Compound  Space group  System  Functional  Remark  Largest atomic spin magnetic moment [Bohr magnetons]
Si20C19Br  P3m1  -  DFT-PBEsol  doubtful  0.015
KRuPb$_{2}$O$_{6}$  P2$_{1}$/c  (010) slab, 6.3 Å slab  DFT-HSE06  -  0.835
Fe$_{2}$BiSbO$_{8}$  Immm  -  PBEsol+U  not the ground state  4.400
ScIn$_{2}$CrO$_{6}$  R3  -  DFT-r2SCAN  -  2.587
CsGdCdSe$_{3}$  Cmcm  -  DFT-r2SCAN  -  7.014
vanadium dioxide  Cmcm  -  DFT-HSE06  -  1.598
cesium tetraiodoferrate(III)  P2$_{1}$/c  -  DFT-r2SCAN  not the ground state  3.775
ordered Ga$_{0.25}$Al$_{0.75}$P$_{0.25}$As$_{0.75}$  P3m1  neutral As monovacancy ($\mathrm{V_{As}}$) (next to 3 Al and 1 Ga), 32-atom supercell  DFT-r2SCAN  -  0.084
Ba$_{2}$MgAs$_{2}$  Ibam  C substitutional on As ($\mathrm{C_{As}}$), 1 out of 12  DFT-HSE06  doubtful: differences from other cells or methods may come from unequal k-meshes, smearings or other settings  0.334
CuCrS2  R3m  (11-20) surface, 3.5 Å film  DFT-PBEsol  -  2.832
K2TlFeO4  I-4, #82  -  DFT-HSE06  not the ground state  4.083
Nb6Mn3O11  P-3m1  -  DFT-r2SCAN  not the ground state  4.353
Tl3CoCl5  I4/mcm  -  r2SCAN+rVV10  -  2.531
nickel tantalate  P4$_{2}$/mnm  Mn substitutional on Ta ($\mathrm{Mn_{Ta}}$), 1 out of 8  DFT-PBEsol  -  2.469
CoTl$_{2}$GeO$_{6}$  R3  Pb substitutional on Tl ($\mathrm{Pb_{Tl}}$) (site 2 of 2), 1 out of 8  DFT-r2SCAN  -  2.708
YGe2NbO8  I-4m2  Fe substituting for Ge (site 1 of 2), 1 in 6  LAK  -  3.385